At the HSE06 level, Nb2TaSr4LiO12 (space group I4/mmm, No. 139) (remark: doubtful: the cell and its end members may not have kept one structure) shows an energy of mixing from LiSr4Ta3O12 and LiSr4Nb3O12 in the Im-3m structure of -0.251 meV/atom.